Simulation summary

4H-SiC [#186], defect pair of B substituting for C and Ga substituting for Si (BC–GaSi), most stable configuration of each charge state; DD-r2SCAN (remark: not checked against measurements); relaxation volume in charge state 0 8.9 Å3; strain derivative of the formation energy in charge state 0 under tensile biaxial strain in the (001) plane -187 meV/%; strain sensitivity of the defect formation energy under [100] uniaxial tensile stress, signed minimum over orientations (q = 0) -150 meV/%; strain sensitivity of the defect formation energy under [100] uniaxial tensile stress, signed maximum over orientations (q = 0) -37 meV/%
rutile GeO2, Pt substituting for Ge (PtGe), most stable configuration of each charge state; DD-r2SCAN (remark: not checked against measurements); relaxation volume at charge +1, Fermi level at the top of the valence band 4.3 Å3; Ω_rel for q = +1 with E_F at the conduction-band minimum 12.7 Å3
wurtzite GaN, defect pair of Ca substituting for Ga and P substituting for N (CaGa–PN), most stable configuration of each charge state; r²SCAN (remark: not checked against measurements); relaxation volume at charge +1, Fermi level at the top of the valence band 24.3 Å3; Ω_rel for q = +1 with E_F at the conduction-band minimum 30.0 Å3; strain derivative of the defect formation energy, dE_f/dε, for biaxial tension in the (001) plane, q = +1, E_F at the VBM -439 meV/%; strain derivative of the defect formation energy for uniaxial stress along [100] (tensile strain positive), charge state +1, E_F at the VBM, minimum over defect orientations -236 meV/%; max. dE_f/dε over orientations (uniaxial stress ∥ [100], tensile ε > 0, q = +1, E_F = E_VBM) -29 meV/%
diamond cubic Si [#227], defect pair of Ga on a lattice site and Pt on a lattice site (GaSi–PtSi), most stable configuration of each charge state; HSE06; relaxation volume in charge state 0 2.4 Å3; lowest (most negative or least positive) strain derivative of the formation energy among defect orientations, (001) biaxial tension, q = 0 -59 meV/%; upper bound over defect orientations of the formation energy change per unit tensile biaxial strain in the (001) plane, defect charge 0 2 meV/%; strain sensitivity of the defect formation energy under [110] uniaxial tensile stress, signed minimum over orientations (q = 0) -79 meV/%; strain sensitivity of the defect formation energy under [110] uniaxial tensile stress, signed maximum over orientations (q = 0) 24 meV/%
cubic C [#227], defect pair of Be on a lattice site and Be on a lattice site (BeC–BeC), most stable configuration of each charge state; r²SCAN; relaxation volume at charge -1, Fermi level at the top of the valence band 7.2 Å3; Ω_rel for q = -1 with E_F at the conduction-band minimum 6.3 Å3; minimum dE_f/dε over defect orientations for biaxial tensile strain in the (001) plane, q = -1, E_F at the VBM -387 meV/%; largest (most positive) strain derivative of the formation energy among defect orientations, (001) biaxial tension, charge state -1, Fermi level at the valence band maximum -346 meV/%; strain derivative of the defect formation energy for uniaxial stress along [110] (tensile strain positive), charge state -1, E_F at the VBM, minimum over defect orientations -303 meV/%; max. dE_f/dε over orientations (uniaxial stress ∥ [110], tensile ε > 0, q = -1, E_F = E_VBM) -79 meV/%
sapphire (Al2O3), defect pair of Ge substituting for Al and Hf substituting for Al (GeAl–HfAl), most stable configuration of each charge state; r²SCAN (remark: not checked against measurements); relaxation volume at charge -2, Fermi level at the top of the valence band 28.4 Å3; Ω_rel for q = -2 with E_F at the conduction-band minimum 12.5 Å3; strain derivative of the defect formation energy, dE_f/dε, for biaxial tension in the (001) plane, q = -2, E_F at the VBM -1144 meV/%; first derivative of the defect formation energy with respect to tensile strain, [100] uniaxial stress, q = -2, Fermi level pinned at the top of the valence band -403 meV/%
ferroelectric orthorhombic HfO2, defect pair of N substituting for O and Y substituting for Hf (NO–YHf), most stable configuration of each charge state; HSE06 (remark: not checked against measurements); relaxation volume at charge +1, Fermi level at the top of the valence band 11.7 Å3; Ω_rel for q = +1 with E_F at the conduction-band minimum 13.1 Å3
low quartz (SiO2), defect pair of C substituting for Si and N substituting for O (CSi–NO), most stable configuration of each charge state; HSE06 (remark: not checked against measurements); relaxation volume at charge -1, Fermi level at the top of the valence band -26.8 Å3; Ω_rel for q = -1 with E_F at the conduction-band minimum -43.6 Å3; strain derivative of the defect formation energy, dE_f/dε, for biaxial tension in the (001) plane, q = -1, E_F at the VBM 88 meV/%; strain derivative of the defect formation energy for uniaxial stress along [100] (tensile strain positive), charge state -1, E_F at the VBM, minimum over defect orientations 18 meV/%; max. dE_f/dε over orientations (uniaxial stress ∥ [100], tensile ε > 0, q = -1, E_F = E_VBM) 55 meV/%
cubic PtAl2 [#225], rearranged defect that replaces one Al with C; r²SCAN; point-defect relaxation volume from a 192-site supercell calculation -11.6 Å3; nearest defect atom–Al distance 2.07 Å; Bader charge of the C defect atom -2.45 e
2H-AlN, defect pair of Ca substituting for Al and O substituting for N (CaAl–ON), most stable configuration of each charge state; HSE06 (remark: not checked against measurements); relaxation volume in charge state 0 10.3 Å3; strain derivative of the formation energy in charge state 0 under tensile biaxial strain in the (001) plane -260 meV/%; strain sensitivity of the defect formation energy under [100] uniaxial tensile stress, signed minimum over orientations (q = 0) -104 meV/%; strain sensitivity of the defect formation energy under [100] uniaxial tensile stress, signed maximum over orientations (q = 0) -69 meV/%
zinc-blende GaAs [F-43m], interstitial N, in the lowest form on its migration path; PBEsol (remark: the same calculation in r2SCAN missed its lab check); relaxation volume at charge -1, Fermi level at the top of the valence band 9.9 Å3; Ω_rel for q = -1 with E_F at the conduction-band minimum -7.3 Å3
zinc-blende GaP, Sn substituting for P (SnP), most stable configuration of each charge state; HSE06 (remark: not checked against measurements); relaxation volume at charge -1, Fermi level at the top of the valence band 15.6 Å3; Ω_rel for q = -1 with E_F at the conduction-band minimum 18.8 Å3; strain derivative of the defect formation energy, dE_f/dε, for biaxial tension in the (001) plane, q = -1, E_F at the VBM -97 meV/%; first derivative of the defect formation energy with respect to tensile strain, [110] uniaxial stress, q = -1, Fermi level pinned at the top of the valence band -48 meV/%
wurtzite ZnO, Hg substituting for Zn (HgZn), most stable configuration of each charge state; r²SCAN (remark: not checked against measurements); relaxation volume in charge state 0 9.4 Å3; strain derivative of the formation energy in charge state 0 under tensile biaxial strain in the (001) plane -85 meV/%; strain derivative of the defect formation energy under uniaxial tension along [100], charge state 0 -22 meV/%
rhombohedral LaAlO3 [R-3c], Ca on La's site, in its lowest form at each charge; DD-r2SCAN (remark: rough, as the host's stress is far from linear; not checked against measurements); relaxation volume at charge +1, Fermi level at the top of the valence band -1.0 Å3; Ω_rel for q = +1 with E_F at the conduction-band minimum -2.3 Å3
Si2N2O [Cmc21], interstitial S, in the lowest form on its migration path; r²SCAN (remark: a rival form or path lies close; not checked against measurements); relaxation volume in charge state 0 7.0 Å3
CuAu-I ordered InGaAs2 [P-4m2], Au on Ga's site, an ordered alloy, in its lowest form at each charge; HSE06 (remark: not checked against measurements); relaxation volume at charge -1, Fermi level at the top of the valence band 3.7 Å3; Ω_rel for q = -1 with E_F at the conduction-band minimum -12.9 Å3; strain derivative of the defect formation energy, dE_f/dε, for biaxial tension in the (001) plane, q = -1, E_F at the VBM -52 meV/%; dE_f/dε under uniaxial stress ∥ [100] (tetragonal setting, tensile ε > 0, charge state -1, E_F = E_VBM) -25 meV/%
monoclinic ZrO2, defect pair of F substituting for O and Nb substituting for Zr (FO–NbZr), most stable configuration of each charge state; HSE06 (remark: the pair may not be bound; not checked against measurements); relaxation volume at charge +2, Fermi level at the top of the valence band -2.7 Å3; Ω_rel for q = +2 with E_F at the conduction-band minimum -3.8 Å3; strain derivative of the defect formation energy, dE_f/dε, for biaxial tension in the (001) plane, q = +2, E_F at the VBM 142 meV/%; first derivative of the defect formation energy with respect to tensile strain, [100] uniaxial stress, q = +2, Fermi level pinned at the top of the valence band 89 meV/%